Within PBE0-D3(BJ), the gas-phase reaction ZnCl(NEt2) → Zn(NEt2) + Cl is found to have a Zn-Cl distance to the leaving ligand in the reactant of 2.078 Å, a total Wiberg-Mayer bond order to the leaving ligand of 0.48, a relaxed force constant of the bond that breaks of 257 N/m, a Bader charge on the leaving ligand in the reactant of -0.59 e and an electronic dissociation energy to unrelaxed fragments of 459 kJ/mol.